DD-RSH-CAM run on orthorhombic Sb2Se3 (Pnma, No. 62), substitutional Cr impurity at the Sb site, 4c site, 5-fold coordinated by selenium, average site–Se distance 2.84 Å (remark: this charge state isn't settled) finished: minimum Cr–Se interatomic distance in charge state 0 = 2.45 angstrom, displacement of Cr from the lattice site in charge state 0 = 0.35 angstrom, minimum Cr–Se interatomic distance in charge state -1 = 2.66 angstrom, displacement of Cr from the lattice site in charge state -1 = 0.24 angstrom